DFT results

Au1 Fe6 Pd5 [Immm, orthorhombic]
functional: r²SCAN
principal EFG component V_zz at the Au site: 4.91 ×10²¹ V/m²
(V_xx − V_yy)/V_zz at the Au site: 0.16
absolute value of the nuclear quadrupole coupling constant of gold: 64.9 MHz
position of the highest-frequency peak in the gold NQR spectrum: 32.6 MHz

C14H10HgN6S2 [C2/c, monoclinic]
functional: r2SCAN+rVV10
principal EFG component V_zz at the Hg site: -32.6 ×10²¹ V/m²
(V_xx − V_yy)/V_zz at the Hg site: 0.89
absolute value of the nuclear quadrupole coupling constant of mercury: 305 MHz
position of the highest-frequency peak in the mercury NQR spectrum: 172 MHz

ordered Hg0.5Cd0.5S [R3m, rhombohedral]
functional: r2SCAN+rVV10
principal EFG component V_zz at the Hg site: -0.59 ×10²¹ V/m²
(V_xx − V_yy)/V_zz at the Hg site: 0.00
absolute value of the nuclear quadrupole coupling constant of mercury: 5.55 MHz
position of the highest-frequency peak in the mercury NQR spectrum: 2.77 MHz

Ca1 Ir1 Nb1 [P4/nmm, tetragonal]
functional: r²SCAN
principal EFG component V_zz at the Ir site: -14.1 ×10²¹ V/m²
(V_xx − V_yy)/V_zz at the Ir site: 0.00
absolute value of the nuclear quadrupole coupling constant of iridium: 279 MHz
position of the highest-frequency peak in the iridium NQR spectrum: 140 MHz

Ga5 Pt2 Ti4 [P2/m, monoclinic]
functional: r²SCAN
principal EFG component V_zz at the Pt site: 15.1 ×10²¹ V/m²
(V_xx − V_yy)/V_zz at the Pt site: 0.58

Au1 Ca1 Zn5 [Pnma, orthorhombic]
functional: r²SCAN
principal EFG component V_zz at the Au site: -10.3 ×10²¹ V/m²
(V_xx − V_yy)/V_zz at the Au site: 0.26

Cl5 Cs1 Hg1 Tl2 [I4/mcm, tetragonal]
functional: r2SCAN+rVV10
principal EFG component V_zz at the Hg site: -8.45 ×10²¹ V/m²
(V_xx − V_yy)/V_zz at the Hg site: 0.00
absolute value of the nuclear quadrupole coupling constant of mercury: 79.1 MHz
position of the highest-frequency peak in the mercury NQR spectrum: 39.6 MHz

Ag1 Au2 Pd1 [P4/mmm, tetragonal]
functional: r²SCAN
principal EFG component V_zz at the Au site: 3.22 ×10²¹ V/m²
(V_xx − V_yy)/V_zz at the Au site: 0.00
absolute value of the nuclear quadrupole coupling constant of gold: 42.5 MHz
position of the highest-frequency peak in the gold NQR spectrum: 21.3 MHz

Co3 Pt2 V3 [Pmmm, orthorhombic]
functional: r²SCAN
principal EFG component V_zz at the Pt site: -2.98 ×10²¹ V/m²
(V_xx − V_yy)/V_zz at the Pt site: 0.67

Ca2 Pd2 Pt1 [C2/c, monoclinic]
functional: r²SCAN
principal EFG component V_zz at the Pt site: -16.0 ×10²¹ V/m²
(V_xx − V_yy)/V_zz at the Pt site: 0.10

Ge1 Ir1 Sr2 [Amm2, orthorhombic]
functional: r²SCAN
principal EFG component V_zz at the Ir site: -16.7 ×10²¹ V/m²
(V_xx − V_yy)/V_zz at the Ir site: 0.31
absolute value of the nuclear quadrupole coupling constant of iridium: 330 MHz
position of the highest-frequency peak in the iridium NQR spectrum: 168 MHz

Ir1 Sb2 Sr6 [P-62m, hexagonal]
functional: r2SCAN+rVV10
principal EFG component V_zz at the Ir site: -0.84 ×10²¹ V/m²
(V_xx − V_yy)/V_zz at the Ir site: 0.00
absolute value of the nuclear quadrupole coupling constant of iridium: 16.5 MHz
position of the highest-frequency peak in the iridium NQR spectrum: 8.26 MHz